Crystal; Space group; Case; Method; Substitution energy E_sub [eV]
AlMnO3; P-1, No. 2; N-for-O substitution (site 2 of 3), 1 in 18; r2SCAN meta-GGA; 4.07